- dried amorphous SiO2, with strained, exposed Si and 1.4 free OH per nm², butanethiol adsorbed, 1.45 nm² cell: transition-state theory on ωB97M-V//r²SCAN+rVV10 (remark: not checked against measurements; one patch of a glass that a learned potential made; the slab has a lower form) activation energy of non-dissociative desorption at 250 °C (Arrhenius) 1.05 eV, lg(k$_{des}$/s⁻¹), molecular desorption, T = 150 °C 5.7, lg(k$_{des}$/s⁻¹), molecular desorption, T = 250 °C 8.1, lg(k$_{des}$/s⁻¹), molecular desorption, T = 350 °C 9.7, lg(k$_{des}$/s⁻¹), molecular desorption, T = 450 °C 10.8
- amorphous HfO$_{2}$ with 6.7 OH per 100 Å² of surface, isopropoxodimethylaluminium adsorbed, in-plane cell area 1.19 nm²: transition-state theory on rev-vdW-DF2//r²SCAN+rVV10 (remark: not checked against measurements; includes a rearrangement of the surface; one patch of a glass that a learned potential made) activation energy of non-dissociative desorption at 250 °C (Arrhenius) 2.19 eV, lg(k$_{des}$/s⁻¹), molecular desorption, T = 150 °C -5.2, lg(k$_{des}$/s⁻¹), molecular desorption, T = 250 °C -0.2, lg(k$_{des}$/s⁻¹), molecular desorption, T = 350 °C 3.2, lg(k$_{des}$/s⁻¹), molecular desorption, T = 450 °C 5.6